Compound	Space group	Theory	Result	measured
Na4H2O2BrCl	Pm, #6	hybrid DFT (HSE06)	lattice constant a 6.244 Å; lattice constant b 3.699 Å; lattice constant c 7.403 Å; density 2.458 g/cm³; mean distance to the nearest neighbour 1.873 Å; β of the conventional cell 107.6 °	-
B2 PdAl	-	DFT (r2SCAN)	lattice constant a 3.051 Å; density 7.799 g/cm³; mean distance to the nearest neighbour 2.642 Å	a = 3.05 Å (CsCl type), density 7.812 g/cm³ (cubic, phase stable above 1128 K, X-ray)